Simulation summary

Q: What does hybrid DFT (HSE06) give for YLF (LiYF<sub>4</sub>) (P4/nbm) (temperature: 100)?
A: The lattice thermal conductivity along the most conductive direction at 100 K from the Boltzmann transport equation with HSE06 is 45.77 W m-1 K-1, the directionally averaged lattice thermal conductivity κ<sub>L</sub> of the isotopically pure crystal at 100 K from the HSE06 phonon BTE is 38.34 W m-1 K-1, the 4ph share of the total scattering rate of heat-carrying phonons at 100 K (HSE06 phonon BTE) is 1.0 %, the phonon MFP at 50% of cumulative κ<sub>L</sub> at 100 K from the HSE06 Boltzmann transport equation is 162.2 nm, the κ<sub>ph</sub>(100 K) along a from HSE06 Boltzmann transport calculations is 45.77 W m-1 K-1 and the lattice thermal conductivity κ<sub>b</sub> at 100 K from HSE06 BTE calculations is 45.77 W m-1 K-1.